Formula  Case  Method  Remark  Result
a-(SiO2)0.936(Sc2O3)0.064  -  HSE06 hybrid DFT  a learned potential made the glass  calculated electronic band gap taking tail states into account 6.256 eV
a-(Al2O3)0.575(BaO)0.315(HfO2)0.11  -  r2SCAN+rVV10  a learned potential made the glass  material density 4.103 g cm⁻³; Young's modulus E 101.732 GPa; cation coordination number (mean) 5.020; average distance between bonded atoms 2.118 Å; per-atom formation energy -3.295 eV per atom
a-Hf33.33O66.67 (at.%)  hydrogen at the oxygen position (H_O), site-averaged, EF at the VBM, chemical potentials referenced to molecular H2 and O2  HSE06 hybrid DFT  this method failed its lab check; a learned potential made the glass; the carrier often lies away from the defect  formation energy of the defect with charge -1 10.22 eV
amorphous La76Ba18Hf6 oxide  -  r2SCAN+rVV10  a learned potential made the glass  average Born dynamical charge of barium 2.72 e; average Born dynamical charge of hafnium 4.50 e; average Born dynamical charge of lanthanum 4.00 e; average Born dynamical charge of oxygen -2.64 e
amorphous Si37Te63  -  r2SCAN+rVV10  a learned potential made the glass  material density 4.315 g cm⁻³; Young's modulus E 19.171 GPa; mean coordination number ⟨r⟩ 2.757; average distance between bonded atoms 2.527 Å; per-atom formation energy 0.022 eV per atom
a-(Ta2O5)0.821(La2O3)0.066(HfO2)0.113  -  r2SCAN+rVV10  a learned potential made the glass; this method failed its lab check; its conductivities tend to be low  κ at room temperature in the Allen-Feldman model 0.675 W/(m·K); thermal diffusivity at room temperature 0.302 mm²/s
a-(SnO2)0.568(In2O3)0.167(HfO2)0.198(Ga2O3)0.068  -  r2SCAN+rVV10  a learned potential made the glass; this method failed its lab check; its conductivities tend to be low  thermal conductivity (Allen-Feldman, 100 K) 0.423 W/(m·K); thermal conductivity (Allen-Feldman, 150 K) 0.568 W/(m·K); thermal conductivity (Allen-Feldman, 200 K) 0.673 W/(m·K); thermal conductivity (Allen-Feldman, 250 K) 0.746 W/(m·K); thermal conductivity (Allen-Feldman, 400 K) 0.863 W/(m·K); thermal conductivity (Allen-Feldman, 500 K) 0.898 W/(m·K)
a-Ge10As32S58 (at.%)  -  r2SCAN+rVV10  a learned potential made the glass  isochoric specific heat capacity from harmonic phonons at 500 K 0.481 J/g·K; isochoric specific heat capacity from harmonic phonons at 600 K 0.487 J/g·K